- hexagonal InPdSm in P-62m: r2SCAN meta-GGA interband ε2 (3 eV) 13, interband ε2 (5 eV) 6.4
- CsTlPo2 in I4/mcm: r2SCAN+rVV10 electrons per atom (filled shells, Cs 5p) 6.0, band centre from the valence band top (filled shells, Cs 5p) -8.56 eV, electrons per atom (filled shells, Tl 6s) 1.4, band centre from the valence band top (filled shells, Tl 6s) -5.89 eV, electrons per atom (filled shells, Tl 6p) 1.6, band centre from the valence band top (filled shells, Tl 6p) -3.50 eV
- tetragonal FeIr2Mn in P4/mmm: r2SCAN meta-GGA (remark: metallic, and in good metals electrons carry most of the heat) bulk over shear modulus 1.77, longitudinal sound speed 5.18 km/s, transverse sound speed 2.94 km/s, mean sound speed 3.27 km/s, Debye temperature 408 K, minimum lattice thermal conductivity 1.1 W/(m K)
- hexagonal CrGe3La in P6_3/mmc: r2SCAN meta-GGA interband ε2 (3 eV) 21, interband ε2 (5 eV) 11
- tetragonal Sn6SrY in P4/mmm: r2SCAN meta-GGA unscreened plasma energy of free electrons 6.03 eV, lowest plasmon 13.32 eV, plasmonic quality −ε1/ε2 at 633 nm 1.2, sunlight absorbed by an opaque piece 22 %, daylight through a 10 nm film 19 %, width of hyperbolic range 0.00 eV
- Au6AlBi in P4/mmm: r2SCAN meta-GGA (remark: elastically unstable) elastic constant (C11) 122 GPa, elastic constant (C12) 128 GPa, elastic constant (C13) 98.8 GPa, elastic constant (C33) 140 GPa, elastic constant (C44) 26.2 GPa, elastic constant (C66) 33.6 GPa
- DyRu3B2 in P6/mmm: r2SCAN meta-GGA quadrupole coupling size (B) 0.166 MHz, highest NQR line (B) 0.083 MHz
- tetragonal Ge3La2SiZn4 in P-4m2: r2SCAN meta-GGA electrons per atom (filled shells, La 5d) 2.3, band centre from the Fermi level (filled shells, La 5d) -3.46 eV, electrons per atom (filled shells, La 4f) 0.2, band centre from the Fermi level (filled shells, La 4f) -1.79 eV, electrons per atom (filled shells, Zn 3d) 9.9, band centre from the Fermi level (filled shells, Zn 3d) -8.23 eV
- tetragonal CdF6NaSc in P4_2nm: r2SCAN shifted to the HSE06 gap refractive index at 589 nm (across c) 1.46, refractive index at 589 nm (along c) 1.49
- Pd5Pt6Ga in Immm: r2SCAN meta-GGA states at Fermi level with spin-orbit coupling 1.17 per eV per atom
- tetragonal AgAl2AuTe4 in I-42m: r2SCAN+rVV10 mean Bader charge (Ag) 0.13 e, mean Bader charge (Au) -0.24 e, mean Bader charge (Al) 1.96 e, mean Bader charge (Te) -0.96 e
- triclinic C12H12F5NO4Ti in P-1: HSE06 hybrid DFT calculated least direct gap 4.12 eV, calculated band gap with spin-orbit coupling 4.12 eV